First-principles data

Calculations on the (0001) Re₂Cr surface [P3̄m1] (13.1 Å thick film) with PBE (remark: doubtful) yield an average nearest-neighbor distance of 2.599 Å, a film thickness t from the outermost nuclear positions of 10.66 Å and a shortest interatomic distance d_min of 2.577 Å.

Calculations on the (110) Fe₂CoCu surface [Pmmm] (8.0 Å thick film) with LDA yield an average nearest-neighbor distance of 2.384 Å, a film thickness t from the outermost nuclear positions of 6.151 Å and a shortest interatomic distance d_min of 2.341 Å.

Calculations on the (010) FeNiB₂ surface [P2₁/m] (9.0 Å thick film) with PBEsol (remark: doubtful) yield an average nearest-neighbor distance of 1.924 Å, a film thickness t from the outermost nuclear positions of 7.451 Å and a shortest interatomic distance d_min of 1.759 Å.

With PBEsol, we obtain for the (100) MgZnHgTe₃ surface [Imm2] (4.5 Å thick film) an average nearest-neighbor distance of 2.655 Å, a film thickness t from the outermost nuclear positions of 3.055 Å and a shortest interatomic distance d_min of 2.563 Å.

Calculations on the (001) NiFe surface [Pmma] (17.2 Å thick film) with PBEsol yield an average nearest-neighbor distance of 2.451 Å, a film thickness t from the outermost nuclear positions of 15.59 Å and a shortest interatomic distance d_min of 2.412 Å.

With PBEsol, we obtain for the (0001) hexagonal gadolinium chloride surface (4.0 Å thick film) an average nearest-neighbor distance of 2.687 Å, a film thickness t from the outermost nuclear positions of 2.990 Å and a shortest interatomic distance d_min of 2.687 Å.

Calculations on the (10-10) surface of TaN [P63/mmc] (12.5 Å film) with PBEsol yield an average nearest-neighbor distance of 2.178 Å, a film thickness t from the outermost nuclear positions of 11.27 Å and a shortest interatomic distance d_min of 2.103 Å.

With r2SCAN, we obtain for the (110) surface of Cd [I4/mmm] (13.6 Å film) an average nearest-neighbor distance of 2.917 Å, a film thickness t from the outermost nuclear positions of 11.08 Å and a shortest interatomic distance d_min of 2.917 Å.

Calculations on the (111) surface plane of copper (Cu) (4.2 Å thick film) with PBE yield an average nearest-neighbor distance of 2.564 Å, a film thickness t from the outermost nuclear positions of 2.092 Å and a shortest interatomic distance d_min of 2.564 Å.

Calculations on the (110) Cr₃Te surface [Fm3̄m] (4.2 Å thick film) with LDA yield an average nearest-neighbor distance of 2.202 Å, a film thickness t from the outermost nuclear positions of 3.508 Å and a shortest interatomic distance d_min of 2.028 Å.

With LDA, we obtain for the (110) TiNiCu surface [I4mm] (4.3 Å thick film) an average nearest-neighbor distance of 2.330 Å, a film thickness t from the outermost nuclear positions of 2.216 Å and a shortest interatomic distance d_min of 2.309 Å.

Calculations on the (100) surface of LaRh2InSb [I4mm] (4.4 Å film) with PBEsol yield an average nearest-neighbor distance of 2.581 Å, a film thickness t from the outermost nuclear positions of 4.367 Å and a shortest interatomic distance d_min of 2.537 Å.